Computed values

1. Al2Hf5N3(01-12) [R-3m]: r2SCAN work function Φ 3.52 eV
2. Ga7AlAs8 [F-43m], cobalt on the aluminum site: r2SCAN, against HSE06's band edges acceptor CTL w.r.t. VBM 0.21 eV, ionisation energy of the defect's deepest level with respect to the closer band edge 0.21 eV
3. Mg2ZnS3 [Cmc21]: a fit to the RPA's screening (on r2SCAN's bands) range-separation parameter μ 1.22 Å⁻¹
4. AlNbO4 [I41md]: r2SCAN D_calc 4.93 g cm⁻³, formation energy with respect to competing phases 58 meV atom⁻¹, cohesive energy per atom 6.60 eV/atom
5. Sc4AgCd3(110) [P4/mmm]: r2SCAN work function Φ 3.89 eV
6. DyNi47Cu16 [I4/mmm]: r2SCAN D_calc 9.37 g cm⁻³, formation energy with respect to competing phases 89 meV atom⁻¹, DOS at the Fermi level 0.80 per eV per atom
7. TiMoAl6 [P4/mmm], iodine interstitial: r2SCAN (remark: with one Al atom pushed out of its site) lattice volume expansion due to a single iodine interstitial 39.3 Å^3
8. TiTeSe [P21/m]: r2SCAN+rVV10 cell volume per atom 25.3 Å3/atom
9. CdIn2F4 [I4/mmm]: DD-RSH-CAM with spin-orbit coupling calculated electronic band gap 1.29 eV
10. FeCo4Al3(110) [Im-3m], slab: large: RPBE DFT-RPBE adsorption energy E_ads of O -0.534 eV
11. Ta3MnFe8(11-22) [P3m1]: r2SCAN surface formation energy 2.74 J m⁻²
12. Be4Te3Se [P-4m2]: r2SCAN+rVV10 D_calc 4.92 g cm⁻³, formation energy with respect to competing phases 28 meV atom⁻¹, cohesive energy per atom 3.77 eV/atom